Calculated properties

formula, space group, system, theory, calculated bandgap [eV]
XeF2, I4/mmm, -, HSE06+D3, 4.78
Cu2GaAlS4, Ama2, -, DFT-HSE06, 1.42
WPd7, I4/mmm, at p = 1.5 GPa, DFT-r2SCAN, 0.00
Y2TiAu6, P6/mmm, -, HISS, 0.00